Computed values

hexagonal Hg4AuZr [P6/mmm, no. 191]
functional: HSE06
remark: without LO-TO splitting
highest phonon wavenumber at q = 0 (without LO–TO splitting): 135 cm⁻¹

tetragonal IrNbTi2 [P42/mmc, no. 131]
functional: PBEsol
remark: without LO-TO splitting
highest phonon wavenumber at q = 0 (without LO–TO splitting): 325 cm⁻¹